Calculated properties

tetragonal ordered TiAuAl0.5Ga0.5 [No. 115]
functional: PET-OMat-S (machine-learned potential)
bulk modulus: 114 GPa

tetragonal ZrTi2W [No. 123]
functional: EAM (force field)
bulk modulus: 156 GPa